Computed values

- MnNi5 in P-62m, -0.75% biaxial strain in the (0001) plane: PBEsol+DMFT largest lasting moment of a d shell in the paramagnet 3.345 μB, largest instantaneous moment of a d shell 3.550 μB
- trigonal TiRe2S4Se2 in P3m1, at 1 GPa: PBEsol+DMFT largest lasting moment of a d shell in the paramagnet 0.099 μB, largest instantaneous moment of a d shell 1.501 μB, mass enhancement of the quasiparticles 1.024